cubic Mn3Ga (space group Fm-3m), +3% uniaxial strain along [110] by DFT (PBE) → net magnetization 0.01 μB per atom; vs measured: Mn3Ga (cubic D0_3, Fm-3m): saturation moment per atom = 0.133 μB (film, 300 K, on V-buffered MgO, possible atomic disorder)
In$_{2}$CdMnCl$_{6}$ (space group R3), at the lattice parameters of Ag$_{2}$CdMnCl$_{6}$ by DFT (PBE) → net magnetization 0.50 μB per atom
awaruite (Ni$_{3}$Fe), biaxial ε$_{∥}$ = -1.2%, (001) plane by DFT (PBEsol) → net magnetization 1.17 μB per atom; vs measured: unstrained Ni3Fe (Cu3Au type, Pm-3m): saturation moment per atom = 1.2 μB (0 K, ordered state)
LaMnZn$_{2}$ (space group P4/mmm) by RPBE → net magnetization 0.82 μB per atom
Co$_{2}$AgPd (space group P2/m), uniaxially strained by +0.5% along [001] by DFT (PBEsol) → net magnetization 0.93 μB per atom
FeIrMn$_{2}$ (space group Fm$\bar{3}$m) by MS2 → net magnetization 1.76 μB per atom
HfVSe2Te2, sheet by DFT (PBEsol) → net magnetization 0.23 μB per atom
HgMnAl$_{4}$Se$_{8}$ (space group F$\bar{4}$3m) by DFT (PBE) (remark: not the ground state) → net magnetization 0.36 μB per atom
MnFeCo$_{2}$ (space group P2/m), biaxial ε$_{∥}$ = +2.4%, (010) plane by DFT (PBEsol) → net magnetization 2.10 μB per atom
BaCr$_{2}$P$_{4}$O$_{14}$ (space group P$\bar{1}$) by DFT (r2SCAN) → net magnetization 0.29 μB per atom
InGaCuO$_{4}$ (space group R3m), uniaxially strained by -1.5% along [11$\bar{2}$0] by r2SCAN+D4 → net magnetization 0.14 μB per atom
VPtSSe$_{3}$ (space group P3m1), +4.5% [1$\bar{1}$00]/[0001] shear strain by hybrid DFT (HSE06) → net magnetization 0.25 μB per atom
HfVP$_{2}$ (space group Imm2) by rVV10 → net magnetization 0.15 μB per atom
NaAgCrF$_{6}$ (space group P321) by DFT (r2SCAN) → net magnetization 0.22 μB per atom
CdMnTe$_{2}$ (space group P$\bar{3}$m1) by DFT (LDA) → net magnetization 1.19 μB per atom
La$_{3}$FeAl$_{2}$O$_{9}$ (space group P4/mmm) by DFT (PBEsol) → net magnetization 0.16 μB per atom
Zn$_{2}$CrGe$_{2}$ (space group Imm2) by DFT (PBEsol) → net magnetization 0.37 μB per atom
RuFeNiAl (space group F$\bar{4}$3m), uniaxially strained by +1.6% along [111] by DFT (PBE) → net magnetization 1.03 μB per atom
Ta$_{4}$OsFe$_{2}$Ir (space group R$\bar{3}$m), uniaxially strained by -2.4% along [0001] by DFT (PBEsol) → net magnetization 0.44 μB per atom
Ti$_{3}$Fe$_{3}$C (space group Fd$\bar{3}$m) by DFT (PBE) → net magnetization 0.48 μB per atom
Li$_{2}$VInO$_{4}$ (space group P2/m) by DFT (PBE) → net magnetization 0.25 μB per atom
WVO$_{4}$ (space group Pmn2$_{1}$), biaxial ε$_{∥}$ = -1.5%, (010) plane by DFT (PBE) → net magnetization 0.28 μB per atom
AuNi$_{9}$In$_{2}$ (space group Cmmm), under 6 GPa pressure by DFT (r2SCAN) → net magnetization 0.32 μB per atom
RuV$_{4}$TaO$_{12}$ (space group Cmmm) by DFT (PBE) → net magnetization 0.17 μB per atom